Computed values

At the ωB97X-D3(BJ) level, the gas-phase ligand exchange Ru(acac)3 + BH3 → RuH(acac)2 + BH2OC(CH3)(CHC(CH3)(O)) (acac: acetylacetonate) shows a Ru-O distance (reacting bond in the first reactant) of 2.00 Å, a Ru-O Mayer bond order (reacting bond in the first reactant) of 1.09, a Hirshfeld charge on the Ru in the first reactant of 0.57 e, a B-H distance (reacting bond in the second reactant) of 1.20 Å, a B-H Mayer bond order (reacting bond in the second reactant) of 0.98 and a Hirshfeld charge on the B in the second reactant of 0.18 e.